Ba8AuIn2(110) slab (space group C2/m, #12), t_film = 11.2 Å | r2SCAN | electron work function: 2.4 eV